DFT results

Q: What does LAK on r2SCAN geometries give for a Ga atom (bonded to 4 O; 3.85 Å from the defect) at an O vacancy (charge +2; the missing O was bonded to 2 In and 1 Ga; nearest metals In at 2.1 Å, In at 2.3 Å, Ga at 2.7 Å, Ga at 3.3 Å and Ga at 3.9 Å) in amorphous InGaZnO4 of low density (4.75 g/cm³) (remark: such values missed their lab check; a learned potential made the glass)?
A: The quadrupole coupling C_Q of ⁷¹Ga is -27.1 MHz.

Q: What does HSE06 ΔSCF on r2SCAN+rVV10 geometries give for an F atom (no bond to the surface; accepting 3 H bonds from N) of reacted hexafluorobutadiene (split into C4HF5 (with H from the slab, on N) and F (with no bond to the surface)) on AlN(0001) with 75% NH$_{2}$ and 25% NH$_{3}$ on the top-layer Al sites (adsorbate coverage of 1.00 per nm²) (remark: its lab check passed, but had no case like this; the slab has an unscreened polarization field; the slab's own field lowers the top's lines by roughly 0.55 eV against the substrate's; other products may be lower)?
A: The core-level F 1s binding energy (from the vacuum level of the adsorbate-free surface, calibrated to one measured line) is 686.15 eV.

Q: What does HSE06-D3//r2SCAN+rVV10 give for HNMe2 adsorbed on bare α-quartz SiO2(0001), closed by siloxane bridges (molecular adsorption, coverage 0.70 nm⁻²) (remark: not checked against measurements)?
A: The adsorption energy (negative if bound) is -0.33 eV.

Q: What does DD-PBE0 on HSE06 geometries give for the iron–hydrogen complex (Fe$_\text{i}$–H$_\text{i}$) in elemental silicon (charge +1, spin 1, about Cs symmetry, nucleus: Si with 4 Si at 2.36 to 2.37 Å, 3.04 Å from the atom with the most spin)?
A: The net spin on the atom (in its Voronoi cell) is 0.002 electrons.

Task: estimate the LC-ωPBE-D3(BJ)/SMD//B3LYP-D4 result for the aqueous cleavage of the Si-O bond of Si(OSiH3)2(OH)-OSiH3 (a cluster model of SiO2) by F⁻ (3 further explicit waters, etchant at 1 mol/L, associative path) (remark: this method missed its lab check; the change with temperature is unreliable).
Answer: log10 of the Eyring rate per bond in s⁻¹ (80 °C, 1 mol/L of etchant) -1.6

Task: estimate the DFT-r2SCAN result for the Σ13 (431)[-111] symmetric tilt grain boundary in diamond-cubic C.
Answer: shortest C-C distance 1.46 Å

Task: estimate the LAK + Landauer transport result for Ru-for-Ni substitution at the (110) twin boundary of MnP-structure NiSi (solute coverage of 1.47 nm⁻²) (remark: the same calculation in r2SCAN missed its lab check on pure metals' clean boundaries; may not be converged).
Answer: specific resistance added to the clean boundary's 0.26 fΩ m², specific resistance 1.45 fΩ m², mean electron reflection probability 46.5 % and Landauer conductance per area 0.3206 ×10¹⁵ S/m²

Q: What does RPBE ΔSCF on r2SCAN+rVV10 geometries give for a C atom (in C4F5; bonded to 2 F and 2 C; one of 2 alike) of reacted octafluorocyclobutane (split into F (on Ti), C4F5 (on Ti) and 2 × F (on Si and Ti)) on bare (001) surface of C54-TiSi$_{2}$ (adsorbate coverage of 0.64 per nm²) (remark: not checked against measurements; the thin slab distorts; the surface is metastable, as it has a lower form; other products may be lower)?
A: The core-level C 1s binding-energy shift (relative to C bonded to 2 F and 2 C in gaseous C4F8, after adding the adsorbate-free surface's work function) is -4.23 eV.

Q: What does r2SCAN+rVV10 give for a free-standing (001) slab of polar orthorhombic (Pca21) ZrO$_{2}$ with 8 cation layers (bare slab, polar direction along c, face labels follow the polarization of the bulk-truncated structure) (remark: this method missed its lab check; the film left that phase as it relaxed, and what it became depends on the search)?
A: The change from the bulk in the spacing between cation layers 1 and 2 (counted from the polarization's positive face) is 4.9 %, the change from the bulk in the spacing between cation layers 2 and 3 (counted from the polarization's positive face) is 4.7 %, the change from the bulk in the spacing between cation layers 3 and 4 (counted from the polarization's positive face) is 4.3 %, the change from the bulk in the spacing between cation layers 4 and 5 (counted from the polarization's positive face) is 4.3 %, the change from the bulk in the spacing between cation layers 5 and 6 (counted from the polarization's positive face) is 4.5 % and the change from the bulk in the spacing between cation layers 6 and 7 (counted from the polarization's positive face) is 4.0 %.

Task: estimate the DFT-PBEsol result for W substituting for Al at the Σ5 (310)[001] symmetric tilt grain boundary in RhAl with the CsCl structure (solute coverage of one atom per 0.84 nm²) (remark: not checked against measurements).
Answer: segregation energy from a substitutional site in bulk RhAl (negative if bound) (most stable site) -1.39 eV

Q: What does DD-RSH-CAM give for potassium on the zinc site in zinc monoxide (remark: a lower state may be missing; a further charge may be stable; this method missed its lab check)?
A: The highest stable charge is 1 e and the lowest stable charge is -1 e.

Q: What does r2SCAN on r2SCAN+rVV10 geometries give for an O atom (bonded to Ru) of intact adsorbed RuO4 on TiN(111), with a full layer of O in the places of the next N, and H on one O in three (coverage 1.08 per nm²) (remark: an idealized termination; partly dissociated, with a bond stretched by over 18%; a bond of the surface opens)?
A: The Bader charge of O (ground state) is -0.62 e.

Task: estimate the scalar-relativistic Hartree-Fock result for an isolated Kr⁰–Mo⁰ atom pair (zero of energy at infinitely separated atoms, lowest electronic state obtained) (remark: not checked against measurements).
Answer: interaction energy (1.3 Å apart) 62.92 eV, interaction energy (1.4 Å apart) 43.53 eV, interaction energy (1.5 Å apart) 30.54 eV, interaction energy (1.6 Å apart) 21.67 eV, interaction energy (1.8 Å apart) 11.28 eV and interaction energy (2 Å apart) 5.755 eV

Q: What does B2GP-PLYP-D3(BJ)//ωB97X-D3(BJ) give for the gas-phase dissociative electron attachment e⁻ + TaO2Br → TaOBr + O⁻ (remark: not checked against measurements; a ground state's spin is unsure)?
A: The thermochemical threshold energy at 0 K is 5.74 eV.

Q: What does a collision-limit estimate on PBE0-D3(BJ) give for the gas-phase reaction CF3Cl → CF2Cl + F (remark: not checked against measurements)?
A: The log10 of an upper bound on the high-pressure rate constant in s⁻¹ (200 °C) is -36.3, the log10 of an upper bound on the high-pressure rate constant in s⁻¹ (300 °C) is -26.8 and the log10 of an upper bound on the high-pressure rate constant in s⁻¹ (400 °C) is -20.1.

Task: estimate the ωB97M(2)//PBE0-D3(BJ) result for the gas-phase reaction MoOCl3 → MoCl3 + O (remark: not checked against measurements).
Answer: reaction enthalpy at 298 K 612.1 kJ/mol

Q: What does PBE0-D3(BJ)//ωB97X-D3(BJ) give for the gas-phase dissociative electron attachment e⁻ + GaH2Ph → GaH2 + Ph⁻ (remark: not checked against measurements)?
A: The thermochemical threshold energy at 0 K is 2.68 eV.

Q: What does PBEsol (partly with r2SCAN force constants) + T-matrix and Boltzmann transport give for phosphorus on the indium site in indium mononitride (q = +2, n$_{def}$ = 1 × 10²⁰ cm⁻³, no scattering by free carriers) (remark: the same calculation in r2SCAN missed its lab check on dopants that give free carriers; the defect's scattering is probably a little low; the host's gap nearly or wholly closes in this functional)?
A: The lattice thermal conductivity at 300 K (perpendicular to c) is 52.8 W/(m K) and the lattice thermal conductivity at 300 K (along c) is 55.9 W/(m K).

Task: estimate the PBE0-D3(BJ)/SMD//B3LYP-D4 result for OH⁻ attack on a GeH$_{2}$(SiH$_{3}$)-SiH$_{3}$ cluster representing SiGe with Ge–Si bond rupture in aqueous medium (1 M etchant, +3 explicit H2O, direct reaction, no adduct formed) (remark: this method missed its lab check; the change with temperature is unreliable; ωB97M-V's barriers for Ge and SiGe are far above those from measured etch rates).
Answer: log10 of the Eyring rate per bond in s⁻¹ (80 °C, 1 mol/L of etchant) -7.0

Q: What does detailed balance with unit sticking on optB88-vdW//rev-vdW-DF2 give for CH$_{3}$I adsorbed on Si-terminated t-WSi$_{2}$(112) (remark: the same calculation in rev-vdW-DF2 missed its lab check on binding energies)?
A: The log10 of the desorption rate constant in s⁻¹ (200 °C) is 9.5, the log10 of the desorption rate constant in s⁻¹ (300 °C) is 10.3 and the log10 of the desorption rate constant in s⁻¹ (400 °C) is 10.9.

Task: estimate the r2SCAN+rVV10 result for the band of the skeletal bend at C bonded to two C and N (mixed with the bend of CH bonded to two C; the highest in wavenumber of 4 such; one mode per cell) at the reacting site after the step OH* + aniline → NHPh* + H2O on hydroxyl-terminated monoclinic HfO$_{2}$(-111) with 2.3 terminal and 2.3 bridged OH per nm² (1.3 nm² supercell) (remark: not checked against measurements; the product may have lower forms).
Answer: infrared intensity (per cell, field normal to the surface) 28 km/mol

Q: What does harmonic transition-state theory on rev-vdW-DF2 give for Al(CH$_{3}$)$_{3}$* + MoO$_{2}$Cl$_{2}$* → Al(CH$_{3}$)$_{3}$Cl* + MoO$_{2}$Cl* on Mo(111) (remark: this method missed its lab check on barriers; only an estimate, as no saddle converged)?
A: The log10 of the forward rate constant in s⁻¹ (200 °C, per site at unit coverages) is -9.5, the log10 of the forward rate constant in s⁻¹ (300 °C, per site at unit coverages) is -5.6, the log10 of the forward rate constant in s⁻¹ (400 °C, per site at unit coverages) is -2.9 and the log10 of the backward rate constant in s⁻¹ (300 °C, per site at unit coverages) is 1.8.

Q: What does DFT-r2SCAN give for a random zinc-blende ZnSe0.5S0.5 alloy?
A: The mean Bader charge of Zn is 0.90 e, the mean Bader charge of Se is -0.84 e and the mean Bader charge of S is -0.97 e.

Task: estimate the DFT (LDA) result for beryllium-doped ZrO$_{2}$ in the polar Pca2_1 phase, Be on 3.12% of cation sites with compensating V_O on 1.56% of O sites (zero stress, single Zr$_{31}$BeO$_{63}$ SQS, lowest-energy unconstrained switching path found, 32 f.u. reversed) (remark: not checked against measurements).
Answer: switching barrier 15.7 meV per formula unit